Cd₃HfRh₈ in P3m1, no. 156 / r²SCAN+SOC / formation energy from the elements -0.2 eV/atom
TiW₂Se₄Te₂ in P3m1, no. 156 / r²SCAN+rVV10 / computed bandgap energy 0.0 eV